Computed values

Calculations on tetragonal Sr2Pt3GaSi4 [P-4m2, no. 115] with r²SCAN yield an average Bader volume of Sr of 16.9 Å3, an average Bader volume of Pt of 25.3 Å3, an average Bader volume of Ga of 16.4 Å3 and an average Bader volume of Si of 14.7 Å3.